| crystal | symmetry | case | functional | remark | result |
|---|---|---|---|---|---|
| Zr4Mn3Rh | P4/mmm | - | DFT (r2SCAN) | - | density of states within about 0.4 eV of the Fermi level 1.079 states/eV per atom; spin polarisation near the Fermi level -35.79 %; largest spin moment on one atom 3.459 μB |
| Ti2CdAu | P21/m | 2 + 2 superlattice | DFT (r2SCAN) | doubtful: the average over energy may be far from the value at the Fermi level itself, and can even change the other way | density of states within about 0.4 eV of the Fermi level 0.753 states/eV per atom |
| Cs2MoI3Br3 | P-3m1 | 2/2 superlattice | DFT-PBEsol | - | density of states within about 0.4 eV of the Fermi level 0.423 states/eV per atom; spin polarisation near the Fermi level 90.08 %; largest spin moment on one atom 1.663 μB |
| ordered Ba0.5Sr0.5Mg0.5Zn0.5Si | Pm | 2/2 superlattice | DFT (LDA) | doubtful: the k-mesh, or the interpolation on it, may be too coarse | density of states within about 0.4 eV of the Fermi level 0.238 states/eV per atom |
| TiMoMgC | P63mc | - | HSE12 | - | density of states within about 0.4 eV of the Fermi level 0.399 states/eV per atom |
| MgTaPtAu | P4mm | 3/3 superlattice | TPSS | - | density of states within about 0.4 eV of the Fermi level 0.483 states/eV per atom |
| Sc2GaS | P63/mmc | - | DFT (r2SCAN) | - | density of states within about 0.4 eV of the Fermi level 0.496 states/eV per atom |
| Co2NiCuAl4 | Pmm2 | - | hybrid DFT (HSE06) | - | density of states within about 0.4 eV of the Fermi level 0.203 states/eV per atom |
| Fe3Ir4Cu | P4/mmm | - | MS-B86bl | not the ground state | density of states within about 0.4 eV of the Fermi level 0.983 states/eV per atom; spin polarisation near the Fermi level 0.64 %; largest spin moment on one atom 2.666 μB |
| LaYIr2AlGa2 | Cm | 2 + 2 superlattice | HSE12s | - | density of states within about 0.4 eV of the Fermi level 0.406 states/eV per atom |
| A15 Mo3Ir | - | - | rMS-RPBEl | - | density of states within about 0.4 eV of the Fermi level 1.080 states/eV per atom |
| PtInSi | P4/nmm | - | DFT-PBEsol | - | density of states within about 0.4 eV of the Fermi level 0.329 states/eV per atom |
| ZrNbCN | Pmma | - | DFT-PBEsol | - | density of states within about 0.4 eV of the Fermi level 0.300 states/eV per atom |
| AgInS2 | R3m | - | hybrid DFT (HSE06) | - | density of states within about 0.4 eV of the Fermi level 0.090 states/eV per atom |
| LaAuCuGa2 | P4/nmm | - | WC | - | density of states within about 0.4 eV of the Fermi level 0.551 states/eV per atom |
| NbWIr6 | P-3m1 | 2/2 superlattice | DFT (r2SCAN) | - | density of states within about 0.4 eV of the Fermi level 0.464 states/eV per atom |